With HSE06 on r²SCAN geometries, we obtain for an H atom (of a hydroxyl; nearest O at 0.983 and 1.89 Å; its O has In at 2.16 Å (which has 6 O), In at 2.32 Å (6 O), In at 2.48 Å (6 O)) at interstitial H (charge -1; as a hydroxyl; nearest metals In at 2.5 Å, In at 2.5 Å, Zn at 2.5 Å, In at 2.8 Å and In at 3.0 Å) in amorphous mixed oxide of indium, gallium and zinc in the atomic proportions 4:1:1 (remark: such values missed their lab check, which had only other elements; a learned potential made the glass; metals trap two of the electrons, and in HSE06 such forms are almost never as stable as charge +1; includes a lasting rearrangement of the glass) a ²H quadrupolar coupling constant (C_Q) of 0.241 MHz and an asymmetry parameter η of the electric field gradient tensor of 0.06.

Calculations on a tin–barium defect pair (SnHf–BaHf) in monoclinic HfO₂ [P2₁/c, no. 14] (charge -1, spin 1/2, about C1 symmetry, nucleus: Hf with 7 O at 2.02 to 2.32 Å, 2.11 Å from the atom with the most spin) with HSE (remark: the isotropic part lacks core polarization) yield a smallest-magnitude principal value of the ¹⁷⁷Hf hyperfine tensor of -7.30 MHz, a ¹⁷⁷Hf A-tensor eigenvalue of intermediate magnitude of -9.73 MHz and a ¹⁷⁷Hf A-tensor eigenvalue of largest magnitude of -10.3 MHz.